We ran DFT-r2SCAN on ScNi₆Ge₄ in P6̄m2 and found that its mean interband ε″ (800–2500 nm) is 35.